At the r²SCAN with half a core hole level, the O atom (of those within 4 Å) whose 1s level changes most at an O vacancy (charge 0) in amorphous InGaZnO4 of low density (5.53 g/cm³) (remark: such values missed their lab check; a learned potential made the glass; some sites may ionize in a larger cell; some sites include a lasting rearrangement of the glass) shows a centroid of the O K-edge absorption (over 528 to 548 eV, with 1 eV broadening, calibrated to ZnO's measured peak, mean over the 5 sites where it's bonded to 2 Ga and 1 Zn) of 539.15 eV, a centroid of the O K-edge absorption (over 528 to 548 eV, with 1 eV broadening, calibrated to ZnO's measured peak, mean over the 5 sites where it's bonded to 2 In and 1 Ga) of 538.52 eV, a centroid of the O K-edge absorption (over 528 to 548 eV, with 1 eV broadening, calibrated to ZnO's measured peak, mean over the 4 sites where it's bonded to 1 In and 2 Ga) of 539.05 eV, a centroid of the O K-edge absorption (over 528 to 548 eV, with 1 eV broadening, calibrated to ZnO's measured peak, mean over the 7 sites where it's bonded to 1 In, 1 Ga and 1 Zn) of 538.81 eV, a shift of the onset of the O K-edge absorption (relative to the same atom without the defect, mean over 32 sites) of -0.38 eV and a shift of the onset of the O K-edge absorption (relative to the same atom without the defect, lowest of 32 sites) of -1.44 eV.

According to LAK with a full core hole on r²SCAN geometries, a random O atom in amorphous mixed oxide of indium, gallium and zinc in the atomic proportions 1:1:4 (defect-free) (remark: such values missed their lab check; a learned potential made the glass) has a centroid of the O K-edge absorption (over 528 to 548 eV, with 1 eV broadening, calibrated to ZnO's measured peak, mean over 48 sites) of 538.53 eV, a centroid of the O K-edge absorption (over 528 to 548 eV, with 1 eV broadening, calibrated to ZnO's measured peak, lowest of 48 sites) of 537.53 eV, a centroid of the O K-edge absorption (over 528 to 548 eV, with 1 eV broadening, calibrated to ZnO's measured peak, highest of 48 sites) of 539.03 eV, a scatter (1σ) of the centroid of the O K-edge absorption (over 48 sites) of 0.28 eV and a centroid of the O K-edge absorption (over 528 to 548 eV, with 1 eV broadening, calibrated to ZnO's measured peak, mean over the 3 sites where it's bonded to 2 Ga and 1 Zn) of 538.48 eV.

According to LAK with a full core hole on r²SCAN geometries, the O atom (of those within 4 Å) whose 1s level changes most at an O vacancy (charge +2) in amorphous mixed oxide of indium, gallium and zinc in the atomic proportions 1:2:1 (remark: such values missed their lab check; a learned potential made the glass; some sites aren't minima in HSE06; some sites include a lasting rearrangement of the glass) has a centroid of the O K-edge absorption (over 528 to 548 eV, with 1 eV broadening, calibrated to ZnO's measured peak, mean over the 3 sites where it's bonded to 1 In and 2 Ga) of 538.35 eV, a centroid of the O K-edge absorption (over 528 to 548 eV, with 1 eV broadening, calibrated to ZnO's measured peak, mean over the 4 sites where it's bonded to 1 In, 2 Ga and 1 Zn) of 538.39 eV, a shift of the onset of the O K-edge absorption (relative to the same atom without the defect, mean over 34 sites) of -0.28 eV, a shift of the onset of the O K-edge absorption (relative to the same atom without the defect, lowest of 34 sites) of -1.91 eV, a shift of the onset of the O K-edge absorption (relative to the same atom without the defect, highest of 34 sites) of 0.51 eV and a scatter (1σ) of the shift of the onset of the O K-edge absorption (over 34 sites) of 0.46 eV.

According to r²SCAN with half a core hole, the O atom (of those within 4 Å) whose 1s level changes most at an O vacancy (charge 0) in amorphous mixed oxide of indium, gallium and zinc in the atomic proportions 2:1:1 (remark: such values missed their lab check; a learned potential made the glass; some sites may ionize in a larger cell; some sites include a lasting rearrangement of the glass) has a centroid of the O K-edge absorption (over 528 to 548 eV, with 1 eV broadening, calibrated to ZnO's measured peak, mean over the 3 sites where it's bonded to 3 In) of 538.18 eV, a centroid of the O K-edge absorption (over 528 to 548 eV, with 1 eV broadening, calibrated to ZnO's measured peak, mean over the 3 sites where it's bonded to 3 In and 1 Zn) of 538.38 eV, a centroid of the O K-edge absorption (over 528 to 548 eV, with 1 eV broadening, calibrated to ZnO's measured peak, mean over the 3 sites where it's bonded to 4 In) of 538.33 eV, a centroid of the O K-edge absorption (over 528 to 548 eV, with 1 eV broadening, calibrated to ZnO's measured peak, mean over the 3 sites where it's bonded to 1 In, 1 Ga and 2 Zn) of 538.85 eV, a shift of the onset of the O K-edge absorption (relative to the same atom without the defect, mean over 33 sites) of -0.42 eV and a shift of the onset of the O K-edge absorption (relative to the same atom without the defect, lowest of 33 sites) of -1.35 eV.

At the r²SCAN with a full core hole level, a hydroxyl's O at interstitial H (charge +1) in a-In-Ga-O (cation ratio In:Ga = 1:5) (remark: such values missed their lab check; a learned potential made the glass; some sites include a lasting rearrangement of the glass) shows a centroid of the O K-edge absorption (over 528 to 548 eV, with 1 eV broadening, calibrated to ZnO's measured peak, mean over the 14 sites where it's bonded to 2 Ga) of 539.73 eV, a centroid of the O K-edge absorption (over 528 to 548 eV, with 1 eV broadening, calibrated to ZnO's measured peak, mean over the 5 sites where it's bonded to 2 In and 1 Ga) of 539.44 eV, a centroid of the O K-edge absorption (over 528 to 548 eV, with 1 eV broadening, calibrated to ZnO's measured peak, mean over the 9 sites where it's bonded to 1 In and 1 Ga) of 539.65 eV, a centroid of the O K-edge absorption (over 528 to 548 eV, with 1 eV broadening, calibrated to ZnO's measured peak, mean over the 4 sites where it's bonded to 1 In and 2 Ga) of 539.67 eV, a shift of the onset of the O K-edge absorption (relative to the same atom without the defect, mean over 32 sites) of 1.72 eV and a shift of the onset of the O K-edge absorption (relative to the same atom without the defect, lowest of 32 sites) of 0.51 eV.

According to r²SCAN with half a core hole, a hydroxyl's O at interstitial H (charge +1) in a-In-Zn-O (cation ratio In:Zn = 1:2) (remark: such values missed their lab check; a learned potential made the glass; some sites aren't minima in HSE06; some sites include a lasting rearrangement of the glass) has a centroid of the O K-edge absorption (over 528 to 548 eV, with 1 eV broadening, calibrated to ZnO's measured peak, mean over the 3 sites where it's bonded to 2 In) of 539.87 eV, a centroid of the O K-edge absorption (over 528 to 548 eV, with 1 eV broadening, calibrated to ZnO's measured peak, mean over the 6 sites where it's bonded to 2 In and 1 Zn) of 540.15 eV, a centroid of the O K-edge absorption (over 528 to 548 eV, with 1 eV broadening, calibrated to ZnO's measured peak, mean over the 9 sites where it's bonded to 1 In and 2 Zn) of 539.91 eV, a centroid of the O K-edge absorption (over 528 to 548 eV, with 1 eV broadening, calibrated to ZnO's measured peak, mean over the 6 sites where it's bonded to 3 Zn) of 540.45 eV, a shift of the onset of the O K-edge absorption (relative to the same atom without the defect, mean over 27 sites) of 2.01 eV and a shift of the onset of the O K-edge absorption (relative to the same atom without the defect, lowest of 27 sites) of 1.13 eV.

At the r²SCAN with a full core hole level, a random O atom in amorphous mixed oxide of indium, gallium and zinc in the atomic proportions 2:1:2 (defect-free) (remark: such values missed their lab check; a learned potential made the glass) shows a centroid of the O K-edge absorption (over 528 to 548 eV, with 1 eV broadening, calibrated to ZnO's measured peak, mean over the 3 sites where it's bonded to 2 In and 2 Ga) of 538.45 eV, a centroid of the O K-edge absorption (over 528 to 548 eV, with 1 eV broadening, calibrated to ZnO's measured peak, mean over the 5 sites where it's bonded to 2 In, 1 Ga and 1 Zn) of 538.50 eV, a centroid of the O K-edge absorption (over 528 to 548 eV, with 1 eV broadening, calibrated to ZnO's measured peak, mean over the 8 sites where it's bonded to 2 In and 2 Zn) of 538.38 eV, a centroid of the O K-edge absorption (over 528 to 548 eV, with 1 eV broadening, calibrated to ZnO's measured peak, mean over the 7 sites where it's bonded to 3 In and 1 Zn) of 538.27 eV, a centroid of the O K-edge absorption (over 528 to 548 eV, with 1 eV broadening, calibrated to ZnO's measured peak, mean over the 6 sites where it's bonded to 1 In, 1 Ga and 1 Zn) of 538.48 eV and a centroid of the O K-edge absorption (over 528 to 548 eV, with 1 eV broadening, calibrated to ZnO's measured peak, mean over the 3 sites where it's bonded to 1 In, 1 Ga and 2 Zn) of 538.60 eV.